DFT results

Task: estimate the PBEsol result for S migration by the vacancy mechanism in zinc-blende InP (F-43m) (path: the lowest for long-range travel, on P's site, paired with a vacancy of P, charge +2) (remark: the pair may not be bound).
Answer: migration barrier 2.01 eV

Task: estimate the HISS result for an In dangling-bond defect (two In–As back bonds, one In–O) in the interfacial region of Al2O3 on In-terminated InAs(001) (0.7 Å into the InAs from interface 2, the lower cation-terminated (001) face of InAs against Al2O3, total charge 0, reaction: among the atoms of In• + HF, a step that breaks In-As and F-H and forms In-O, In-H and Al-F) (remark: one path at one site in one model; not checked against measurements).
Answer: energy of the initial state relative to the neutral dangling bond alone and HF in the gas 0.95 eV

Task: estimate the HISS result for V_O + S near the interface of m-HfO2(001) on amorphous SiO2 (0.2 Å into the monoclinic HfO2 from interface 1) (remark: one site in one model; shallow levels aren't counted; the defect moves or rebonds away from this site; includes a wider rearrangement of the stack).
Answer: stable charge with the Fermi level at the VBM of monoclinic HfO2 2 e and stable charge with the Fermi level at the CBM of monoclinic HfO2 0.00 e

Q: What does r2SCAN molecular dynamics give for one impact of a neutral 35 eV Ar atom on clean Si0.5Ge0.5(100)-p(2×2) surface with buckled dimers (incident along the normal, aimed at a point 0.1 Å from the highest atom, which is Ge, on a line that passes 0.09 Å from Ge at the top and 1.84 Å from Ge 1.7 Å below the top, slab at 0 K, depths below the host's highest atom, negative above it) (remark: one trajectory, not a mean)?
A: The gain in potential energy (at 1 fs) is 0.00 eV, the gain in potential energy (at 6 fs) is 0.13 eV, the gain in potential energy (at 11 fs) is 0.92 eV, the gain in potential energy (at 16.2 fs) is 4.43 eV, the gain in potential energy (at 23.4 fs) is 22.23 eV and the gain in potential energy (at 43.8 fs) is 2.38 eV.

Task: estimate the TASK result for interstitial H near the GeO2/Ge(111) interface (2.9 Å into the Ge from interface 1, bonded to 1 Ge at charge +1, bonded to 1 Ge at charge -1) (remark: one site in one model; one charge is only metastable; its depth differs with its charge; the same calculation in HSE06 missed its lab check).
Answer: transition level above valence band of Ge (+1/0) -0.17 eV

Q: What does TASK on r2SCAN+rVV10 geometries give for a shorted capacitor of wurtzite Al0.67Sc0.33N (0001) between Mo(110) electrodes (8 cation planes thick, ordered alloy with zigzag chains of the rarer cation, bcc Mo strained to fit the film, abrupt single-domain model, with 1/3 N added for each outermost cation at its top interface) (remark: not checked against measurements; an electrode reconstructed; such voltages were far off in lab checks, mostly with the wrong sign)?
A: The built-in voltage (top electron barrier minus bottom, at zero displacement field) is 0.16 V.

Task: estimate the RPBE on r2SCAN geometries result for Zr_Mo in molybdenum disilicide (MoSi2) (I4/mmm) (rich limits set by the pure elements or spontaneous vacancies, ignoring other compounds) (remark: not checked against measurements; may not be converged with the cell's size).
Answer: solution energy (Mo-rich, Zr from bulk Zr) 1.06 eV and solution energy (Si-rich, Zr from bulk Zr) -0.33 eV

Task: estimate the HSE06 result for a missing O atom near the SiO2-on-4H-SiC interface on the polar faces (model 3) (5.3 Å into the amorphous SiO2 from interface 1, the Si face, (0001), of 4H-SiC against SiO2, at a site bonded to 2 Si, Fermi level at the VBM of 4H-SiC, against O2 molecules) (remark: one site in one model; not checked against measurements).
Answer: formation energy (charge +1) 5.93 eV and formation energy (charge 0) 5.90 eV

Task: estimate the HSE06 result for the Si_Hf-Si_Hf complex in HZO (HfZrO4) (Pc) (polar orthorhombic phase, Hf and Zr in alternate (001) planes, charge +1, spin 1/2, about C1 symmetry, nucleus: Zr with 7 O at 2.05 to 2.66 Å, 2.66 Å from the atom with the most spin) (remark: a lower, rearranged state exists; the isotropic part is numerically unsure by about 3 MHz; the isotropic part lacks core polarization).
Answer: isotropic ⁹¹Zr hyperfine coupling a 2.79 MHz

Task: estimate the r²SCAN result for GaN with dual cation substitution by Li (8.33%) and Ta (8.33%) in the layered-hexagonal (h-BN-type) phase, layers held planar (stress-free, one quasi-random Ga40Li4Ta4N48 cell) (remark: not checked against measurements).
Answer: lattice constant a 3.335 Å and lattice constant c 4.688 Å

Task: estimate the DD-r2SCAN result for the Be_Ga-V_N complex in gallium nitride (GaN) (net spin 1 μB at charge +1 and 0 μB at charge 0) (remark: one charge is never the lowest (negative U); such values missed their lab check).
Answer: emission width at 0 K (electron capture at charge +1) 0.42 eV

Q: What does r²SCAN give for a Zn atom (with a share of the trapped electrons; neighbours O at 2.02 and 2.14 Å; H at 1.75 Å; nearest metal Ga at 2.42 Å; 1.16 Å from the defect) at an O vacancy with one H 2.3 Å away (charge -1; as H on metal; the missing O was bonded to 2 Ga and 1 Zn; the metals nearest to the vacant site are Zn at 1.2 Å, Ga at 1.7 Å, Ga at 2.5 Å, Ga at 3.0 Å and Ga at 3.1 Å) in amorphous GaZnO_x (Ga/Zn = 2/1) (remark: a learned potential made the glass; metals trap two of the electrons)?
A: The gain of s electrons in the atom's sphere (relative to the same atom without the defect) is 0.10.

Q: What does PBE0-D4//rev-vdW-DF2 give for solid Lu(C13H28N3)(C5H5)2 (C13H28N3 has SMILES CC(C)N=C([N-]C(C)C)N(C(C)C)C(C)C) (molecular crystal, space group P21/c, 4 formula units per primitive cell, hypothetical packing copied from the Y analogue) (remark: the same calculation in rev-vdW-DF2 missed its lab check on differences between like compounds)?
A: The static sublimation energy (no vibrations) is 116.9 kJ/mol, the sublimation enthalpy at 298 K (estimated as the static energy minus 2RT) is 112.0 kJ/mol and the D4 dispersion part of the static sublimation energy is 133.2 kJ/mol.

Q: What does r2SCAN+rVV10 give for La2O3(0001) (hexagonal), starting from the bare surface, with 1.7 O per square nanometre exchanged for 2 Cl apiece (1.20 nm² cell)?
A: The mean Bader charge before the modification (surface La bonded to 1 Cl of the added atoms) is 2.09 e, the mean Bader charge after the modification (surface La bonded to 1 Cl of the added atoms) is 2.07 e, the mean length of the intact back bonds to O before the modification (surface La bonded to 1 Cl of the added atoms) is 2.558 Å and the mean length of the intact back bonds to O after the modification (surface La bonded to 1 Cl of the added atoms) is 2.516 Å.

Q: What does r2SCAN+rVV10//rev-vdW-DF2 give for CH(ads) on (Al,Co)-terminated CoAl(110) with preadsorbed Al (14.3 nm⁻²) (0.91 nm² cell) (remark: the same calculation in rev-vdW-DF2 missed its lab check on clean surfaces; the surface itself rearranges; the slab's lower magnetic state isn't used)?
A: The formation energy (against CH4(g) and H2(g)) is 0.92 eV and the change in adsorption energy from the clean surface (positive if weaker) is 0.02 eV.

Task: estimate the r²SCAN result for Re_Al in nickel monoaluminide (NiAl) (Pm-3m) (remark: not checked against measurements).
Answer: solution energy (against bulk Re and bulk Al) 2.72 eV